Computed values

Calculations on corundum-type dirhodium trioxide (spin-unpolarized) with DFT-PBE yield a formation energy of -0.67 eV atom⁻¹. When Rh2O3 (phase not stated) is measured, the formation enthalpy is -383 kJ/mol (298 K).
With r²SCAN+U, we obtain for tetragonal cobaltosic oxide (Co3O4) (space group #82) a formation energy of -1.04 eV atom⁻¹. Experiment gives Co3O4 (cubic, Fd-3m) a formation enthalpy of -878.6 kJ/mol (298 K).
With r²SCAN+U+rVV10, we obtain for monoclinic Au1 F8 K2 Mn1 (space group #12) a formation energy of -2.44 eV atom⁻¹.
With DFT-r2SCAN, we obtain for rhombohedral C2 Mg1 O6 Tl1 (space group #148) a formation energy of -1.66 eV atom⁻¹.